Computed values

[RPBE on r2SCAN geometries] Mo3Si (trimolybdenum silicide) (Pm-3n), lithium diffusion by exchange with a vacancy, Mo sublattice, paired with V_Mo, rich limits at the elemental references or the onset of spontaneous vacancy formation, other compounds not considered (remark: the same calculation in r2SCAN missed its lab check; diffusion in real samples may be far faster): activation energy of diffusion with equilibrium vacancies (Mo-rich) = 4.09 eV, activation energy of diffusion with equilibrium vacancies (Si-rich) = 3.68 eV
[r2SCAN meta-GGA] RhSi (rhodium silicide) (Pnma), rhenium diffusion by exchange with a vacancy, Rh sublattice, paired with V_Rh, lattice parameters b < a < c, rich limits at the elemental references or the onset of spontaneous vacancy formation, other compounds not considered (remark: this method missed its lab check; diffusion in real samples may be far faster): activation energy of diffusion with equilibrium vacancies (Rh-rich) = 5.76 eV, activation energy of diffusion with equilibrium vacancies (Si-rich) = 4.07 eV